compound & space group & case & method & remark & result \\
\hline
Ba2FePbO6 & #225 & - & LDA+U+SOC & not the ground state & N(E) within ~0.2 eV of E_F 0.143 states/eV per atom; maximum site-projected spin moment 3.617 Bohr magnetons; maximum absolute site-resolved orbital moment m_orb 0.017 Bohr magnetons \\
ordered MnP0.25As0.75 & #6 & uniaxially strained by +1.2% along [001] & hybrid DFT (HSE06) & - & N(E) within ~0.2 eV of E_F 0.398 states/eV per atom; degree of spin polarisation around E_F -20.69 %; maximum site-projected spin moment 3.233 Bohr magnetons \\
BaCoSn3 & I4mm & - & PBEsol+SOC & - & N(E) within ~0.2 eV of E_F 0.531 states/eV per atom \\
Cr3Si-type V3Ge & - & uniaxially strained by +3% along [110] & DFT (r2SCAN) & - & N(E) within ~0.2 eV of E_F 1.313 states/eV per atom; E_strain 5.931 meV per atom; σ (uniaxial, tension positive) 5.340 GPa \\